First-principles data

rev-vdW-DF2 predicts that Mg2Pb2SnS5 (C2/m) has a computed HOMO-LUMO gap of 0.099 eV. hybrid DFT (HSE06) predicts that neutral V_O in Ba2CrNbO6 (Fm-3m) (40-atom cell) (remark: not the ground state) has a computed HOMO-LUMO gap of 0.357 eV, a cell spin magnetic moment of 12 Bohr magnetons and a largest on-site spin moment of 3.076 Bohr magnetons. WC predicts that Nb substituting for Hf (site 1 of 3) in Hf5RuZn4 (P4/mmm) (1 in 20) has a computed HOMO-LUMO gap of 0.000 eV. r2SCAN0 predicts that Al substituting for Ti in V2Ti2O7 (C2/m) (1 in 6) (remark: doubtful: the k-mesh, or the interpolation on it, may be too coarse) has a computed HOMO-LUMO gap of 0.816 eV. DFT (r2SCAN) gives In3Al3N5P (Cm) a computed HOMO-LUMO gap of 0.000 eV. DFT (r2SCAN) predicts that a neutral As vacancy (site 1 of 6) in InGa7P2As6 (P1) (32-atom cell) has a computed HOMO-LUMO gap of 0.000 eV. DD-RSH-CAM gives Li_Zr in BaZrO3 (I4/mcm) (1 in 6) a computed HOMO-LUMO gap of 0.000 eV, a cell spin magnetic moment of 3 Bohr magnetons and a largest on-site spin moment of 0.666 Bohr magnetons. r2SCAN+rVV10 gives neutral Pt_i in ZrPtSe4 (C2/m) (36-atom cell) a computed HOMO-LUMO gap of 0.047 eV.